r²SCAN+rVV10 predicts that the 121Sb Mössbauer resonance in MgSb₂S₄ (space group C2/m, No. 12) has a Sb isomer shift relative to InSb of -5.86 mm/s, a Sb quadrupole interaction eQV_zz of 10.14 mm/s, a Vzz at the Sb nucleus of -23.1 ×10²¹ V/m² and an electric field gradient asymmetry η at the antimony nucleus of 0.11.